In2B3P2Sb3 [Imm2] by SCAN+rVV10 -> formation energy 0.3 eV/atom
Al5N2P2Sb [R3m] by PBEsol -> formation energy -0.4 eV/atom
SnZnS2 [R-3m] by rSCAN (remark: doubtful: it includes the strain energy of another functional's geometry) -> formation energy -0.5 eV/atom
Ir2Hg5 [C2/m] by PBEsol -> formation energy 0.3 eV/atom
Rb2Li2ThO4 [C2/m] by HSE06 -> formation energy -2.3 eV/atom
La2MnCoSi6 [Amm2] by PBEsol (remark: doubtful: it relaxed to a cell whose proportions differ from the given one's by over 8%) -> formation energy -0.7 eV/atom
Y6LuScO2 [Fm-3m] by r2SCAN -> formation energy -1.2 eV/atom
Ni6Te3Se [R3] by PBEsol -> formation energy -0.2 eV/atom